DFT results

[PBE0-D3(BJ)] gaseous Li(OAc): molecular dipole = 3.32 D, energy of the highest occupied molecular orbital = -7.39 eV, calculated E_LUMO − E_HOMO = 6.69 eV, ZPE = 136.3 kJ/mol, S⦵(298 K) = 306 J/(mol K), harmonic wavenumber of the strongest infrared band = 1600 cm-1
[PBE0-D3(BJ)] gaseous Rh(C2H4)2Cp: magnitude of the electric dipole moment, μ = 0.77 D, HOMO level = -5.74 eV, calculated frontier orbital energy gap = 5.27 eV, zero-point energy = 507.7 kJ/mol, standard absolute entropy, 298 K = 428 J/(mol K)
[PBE0-D3(BJ)] gaseous TiI(OMe)3: molecular dipole = 4.25 D, energy of the highest occupied molecular orbital = -7.00 eV, calculated E_LUMO − E_HOMO = 5.61 eV, ZPE = 331.2 kJ/mol, S⦵(298 K) = 499 J/(mol K), harmonic wavenumber of the strongest infrared band = 1194 cm-1
[scalar-relativistic r2SCAN] pair of neutral Cl and La atoms in vacuum, lowest electronic state found, positive when La carries the partial positive charge: dipole moment at a separation of 0.6 Å = -2.30 D, dipole moment at a separation of 0.7 Å = 0.35 D, dipole moment at a separation of 0.8 Å = 2.04 D, dipole moment at a separation of 0.9 Å = 1.88 D, dipole moment at a separation of 1 Å = 3.24 D, dipole moment at a separation of 1.1 Å = 4.10 D
[PBE0-D3(BJ)] gaseous SiH3(NHiPr): molecular dipole = 1.26 D, energy of the highest occupied molecular orbital = -6.77 eV, calculated E_LUMO − E_HOMO = 6.54 eV, ZPE = 355.5 kJ/mol, S⦵(298 K) = 360 J/(mol K), harmonic wavenumber of the strongest infrared band = 962 cm-1
[scalar-relativistic r2SCAN] pair of neutral Mn and Tl atoms in vacuum, lowest electronic state found, positive when Tl carries the partial positive charge: dipole moment at a separation of 2.2 Å = -0.41 D, dipole moment at a separation of 2.4 Å = -0.67 D, dipole moment at a separation of 2.6 Å = -0.74 D
[scalar-relativistic r2SCAN] pair of neutral Ar and Ru atoms in vacuum, lowest electronic state found, positive when Ru carries the partial positive charge: dipole moment at a separation of 2 Å = -0.15 D, dipole moment at a separation of 2.2 Å = -2.92 D, dipole moment at a separation of 2.4 Å = -2.46 D, dipole moment at a separation of 2.6 Å = -1.98 D, dipole moment at a separation of 2.8 Å = -1.52 D, dipole moment at a separation of 3 Å = -1.13 D
[rev-vdW-DF2] gaseous Cu4(C3F5O2)4 (C3F5O2 has SMILES O=C([O-])C(F)(F)C(F)(F)F), from the crystal with space group P-1, 2 formula units per primitive cell, an ordered model of a disordered crystal (remark: the crystal's bond lengths may be wrong, to judge by measurements): total dipole moment μ_tot = 0.06 D, mean distance between bonded copper and oxygen atoms = 1.861 Å, mean bridged Cu-Cu distance = 2.667 Å, mean Cu-Cu bond length = 2.660 Å